1. S1 Se4 Te1 Zn6 [No. 156]: vdW-DF-C09 mean atomic volume 22.8 Å³ per atom
2. Ge1 Ru3 Si1 Zn1 [No. 139]: PBEsol N(E) within ~0.4 eV of E$_F$ 0.612 states/eV per atom, VRH shear modulus G 86.96 GPa, VRH-averaged elastic modulus E 231.8 GPa, highest phonon frequency at q = 0 for the cell used in the calculation 327.6 1/cm, Poisson's ratio (Voigt–Reuss–Hill average) 0.333, isotropic aggregate V$_P$ 5.897 km/s
3. As2 Au1 Ge1 [No. 12], at a pressure of 20 GPa: r2SCAN+SOC calculated band gap 0.00 eV
4. Cs4ZnP2 [R-3m], +0.8% biaxial strain in the (0001) plane: r2SCAN lowest optical phonon frequency at Γ (imaginary shown as negative) 31.34 1/cm, average electronic part of the relative permittivity 4.589, mean long-wavelength refractive index 2.142
5. Ag1 Ga1 Se1 Te1 [No. 24]: LDA (remark: doubtful: it includes the strain energy of another functional's geometry) ΔH$_f$ -0.27 eV/atom
6. Ni2 W1 [No. 63]: LDA mean atomic volume 11.7 Å³ per atom
7. Hf3 N1 Zn1 [No. 221]: PBEsol calculated band gap 0.00 eV
8. Cs2ZrSe3 [Cmcm]: PBEsol mean atomic volume 36.2 Å³ per atom
9. NiAs-type aluminum arsenide, biaxially strained by +1.2% in the (0001) plane: PBEsol lowest optical phonon frequency at Γ (imaginary shown as negative) 159.7 1/cm
10. KRbLi2S2 [P4mm]: r2SCAN mean atomic volume 22.6 Å³ per atom
11. Hg1 Ni2 Pt8 Zn1 [No. 139]: r2SCAN (remark: without LO-TO splitting) highest-frequency Γ mode without LO–TO splitting 242 1/cm
12. C2 Nb1 Si1 W2 [No. 8]: HSEsol+SOC N(E) within ~0.2 eV of E$_F$ 0.399 states/eV per atom